[DFT-HSE06] wurtzite GaN (P6_3mc), substitutional arsenic on the nitrogen site complexed with substitutional arsenic on the nitrogen site (As_N–As_N), net spin 1 μB at charge +1 and 0 μB at charge 0: (+1/0) thermodynamic transition level above the valence band edge = 1.25 eV, donor ionization energy (+1/0) = 1.96 eV
[RPBE//rev-vdW-DF2] reaction 10 HfCp2Cl2(g) + 2 Si2Cl6(g) + 57/2 H2(g) → Hf5Si4(s) + 5 HfCl4(g) + 85/2 C2H2(g) + 15 CH4(g) + 12 HCl(g) (remark: this method missed its lab check, putting depositions too far uphill): reaction energy (electronic) = 81.41 eV, Gibbs free energy change at 200 °C for gaseous reactants and products each at 1 bar = 49.73 eV, Gibbs free energy change at 300 °C for gaseous reactants and products each at 1 bar = 43.33 eV, Gibbs free energy change at 400 °C for gaseous reactants and products each at 1 bar = 36.97 eV
[DFT-r2SCAN] amorphous In-Ga-Zn oxide (In:Ga:Zn = 5:1:3), Zn atom (bonded to 4 O; 2.81 Å from the defect) at interstitial H (charge -1; as a hydroxyl; nearest metals Zn at 2.5 Å, Zn at 2.8 Å, In at 2.8 Å, In at 2.8 Å and Zn at 2.8 Å) (remark: such values missed their lab check; a learned potential made the glass; it may ionize in a larger cell; metals trap two of the electrons, and in HSE06 such forms are almost never as stable as charge +1; includes a lasting rearrangement of the glass): zinc-67 quadrupolar coupling C_Q = 22.3 MHz, asymmetry η_Q of the quadrupole coupling tensor = 0.35
[optB88-vdW on rev-vdW-DF2 geometries] clean Pd(111) single-crystal surface, ordered monolayer of the phosphonic acid C8H19O3P (R-PO(OH)2 → RPO3H* + ½ H2, R = octyl), 5.09 molecules per nm², 1 per cell (remark: not checked against measurements; r2SCAN+rVV10's magnetism here may be an artefact): reaction energy per molecule relative to the uncoated surface and gas-phase molecules (negative = favorable) = -1.82 eV
[transition-state theory on HSE06-D3(BJ)//r2SCAN+rVV10 with a CCSD(T) cluster correction] α-cristobalite SiO2(101) with 4.9 × 10¹⁴ OCH3 cm⁻², etch step (*O)3Si(OCH3) + HF(g) → (*O)2SiF(OCH3) + *OH (HF breaking the Si-O back bond), 1.63 nm² cell (remark: r2SCAN+rVV10 missed its lab check on barriers): log₁₀ of the barrier-crossing rate (s⁻¹ per free site) from the gas phase at 25 °C and 1 Torr = -16.7, log₁₀ of the barrier-crossing rate (s⁻¹ per free site) from the gas phase at 250 °C and 1 Torr = -8.6, log₁₀ of the barrier-crossing rate (s⁻¹ per free site) from the gas phase at 600 °C and 1 Torr = -4.2, log10 of the forward rate constant (s⁻¹) at 25 °C, starting from the adsorbed reactant = -13.0, log10 of the forward rate constant (s⁻¹) at 250 °C, starting from the adsorbed reactant = -2.3, log10 of the forward rate constant (s⁻¹) at 600 °C, starting from the adsorbed reactant = 3.3
[optB88-vdW//rev-vdW-DF2] the reaction CH3C(C)NCCHN* → CH3C(C)NC* + HCN* on Al/Co-terminated CoAl(110) precovered with 14.3 Al per nm², 0.91 nm² cell (remark: not checked against measurements; an adsorbed state may be short-lived): surface reaction energy ΔE, each adsorbate in its own cell = 0.58 eV
[optB86b-vdW on r2SCAN geometries] NbAl3 (I4/mmm), gallium diffusing by the vacancy mechanism, on Al's site, paired with a vacancy of Al (remark: the same calculation in r2SCAN missed its lab check): diffusion activation energy at constant vacancy concentration = 0.92 eV
[harmonic transition-state theory on RPBE//rev-vdW-DF2] the reaction MoOBr2* → MoOBr* + Br* on Si-terminated Mo5Si3(110): log₁₀ of the forward rate constant k_f (s⁻¹) at 200 °C = 5.7, log₁₀ of the forward rate constant k_f (s⁻¹) at 300 °C = 7.1, log₁₀ of the forward rate constant k_f (s⁻¹) at 400 °C = 8.0, log10(k_rev/s⁻¹) at 300 °C, per site at unit coverages = 5.1
[r2SCAN+rVV10] orthorhombic (Pca2_1) Hf0.5Zr0.5O2(001) ferroelectric capacitor with Ti-terminated TiN(111) electrodes at zero bias, 8 cation planes thick, ordered alloy, rock-salt TiN strained to fit the film, abrupt single-domain model, polarization counted from cubic fluorite, with W in place of all the outermost cations and 1 O added for each outermost cation at its top interface, polarized away from the top interface, planes counted from the interface that the polarization points away from (remark: not checked against measurements; the film became distorted at an interface): mean net Bader charge on the cations of cation layer 1 = 2.25 e, mean net Bader charge on the cations of cation layer 2 = 2.67 e, mean net Bader charge on the cations of cation layer 3 = 2.68 e, mean net Bader charge on the cations of cation layer 4 = 2.67 e, mean net Bader charge on the cations of cation layer 5 = 2.67 e, mean net Bader charge on the cations of cation layer 6 = 2.65 e
[DFT-HSE06] monoclinic ZrO2, substitutional nitrogen on the oxygen site (N_O), on the O site with 3 Zr neighbours at a mean 2.09 Å, net spin 1 μB at charge +2 and 0 μB at charge +1, in a metastable form at charge +1 (remark: it has rearranged away from the named sites; one charge is never the lowest (negative U); the host also self-traps holes; such barriers missed their lab check, and real ones can be far lower): nonradiative hole capture barrier in the Marcus approximation, charge state +1 before capture = 0.08 eV
[r2SCAN+rVV10 on r2SCAN geometries] Ta_i in amorphous InGaZnO4, charge +5, Fermi level at mid-gap, mean over cells' lowest sites (remark: not checked against measurements; a learned potential made the glass): formation energy in the Ta-rich limit (bulk Ta reference) = -8.87 eV, solution energy relative to a free Ta atom = -17.17 eV
[DFT-r2SCAN] ZrC (Fm-3m), in tension along [111], other stresses relaxed: tensile Cauchy stress σ at a strain of 1% = 3.99 GPa, tensile Cauchy stress σ at a strain of 2.5% = 9.99 GPa, tensile Cauchy stress σ at a strain of 5% = 19.9 GPa, tensile Cauchy stress σ at a strain of 7.5% = 29.3 GPa, tensile Cauchy stress σ at a strain of 10% = 38.2 GPa, tensile Cauchy stress σ at a strain of 12.5% = 46.3 GPa
[PBEsol on HSE06 geometries] monoclinic HfO2 (P2_1/c), substitutional lanthanum on the hafnium site complexed with substitutional tungsten on the hafnium site (La_Hf–W_Hf), charge -1, spin 1, about C1 symmetry: N↑ − N↓ summed over all Hf atoms = 0.13 electrons, N↑ − N↓ summed over all La atoms = 0.01 electrons, N↑ − N↓ summed over all O atoms = 0.52 electrons, N↑ − N↓ summed over all W atoms = 1.34 electrons
[RPBE at r2SCAN's lattice] HfSiO4 (I41/amd), La on Hf's site next to P on Si's site, charge 0, C2v symmetry, local vibrational mode: the only one (remark: its lab check passed, but had no case like this; may lie within the host's longitudinal optical band): harmonic wavenumber = 1128 1/cm
[RPBE//r2SCAN+rVV10] initially clean SrO-ended tetragonal SrTiO3(001) slab in which 0.8 O nm⁻² have each been replaced by 2 Cl, reaction O(surface) + Cl2(g) → 2 Cl(surface) + 1/2 O2(g), 1.21 nm² cell (remark: not checked against measurements): mean energy of reaction for building up this coverage from zero = -2.79 eV
[LAK on r2SCAN geometries] amorphous Ga-Zn oxide (Ga:Zn = 1:2), O atom (bonded to 2 Ga and 1 Zn; 2.74 Å from the defect) at an O vacancy (charge 0; the missing O was bonded to 3 Ga and 1 Zn; nearest metals Ga at 1.6 Å, Ga at 1.7 Å, Ga at 2.1 Å, Zn at 2.4 Å and Ga at 3.1 Å) (remark: such values missed their lab check; a learned potential made the glass): ¹⁷O quadrupolar coupling constant C_Q = 4.53 MHz